Simulation summary

PBEsol+DMFT gives L12 Pt$_{3}$V (-3% axial strain in the [001] direction) a largest long-lived d-shell local moment in the paramagnetic state of 1.337 Bohr magnetons, a max. d-shell μ$_{inst}$ of 2.205 Bohr magnetons and a quasiparticle mass enhancement of 2.063.